First-principles data

crystal	symmetry	theory	lattice constant a [Å]	lattice constant b [Å]	lattice constant c [Å]	density [g/cm³]	mean distance to the nearest neighbour [Å]	β of the conventional cell [°]
Hf2Zr2Se5Te3	Pm	PBE+D3(BJ)	9.098	3.768	9.105	7.012	2.717	92.05